DFT results

InGa<sub>6</sub>P<sub>2</sub>N<sub>2</sub>Sb<sub>3</sub> (space group Cm) | PBEsol (remark: doubtful: the cell and its end members may not have kept one structure) | mixing enthalpy with respect to Cm InGa<sub>6</sub>P<sub>4</sub>Sb<sub>3</sub> and Cm InGa<sub>6</sub>N<sub>4</sub>Sb<sub>3</sub>: 55.84 meV atom⁻¹